DFT results

We ran DFT (r2SCAN) on a (113)-oriented surface of Ta2NiOs3Rh2 (P4mm) (spin polarization neglected) and found that its surface energy σ is 2.90 J/m².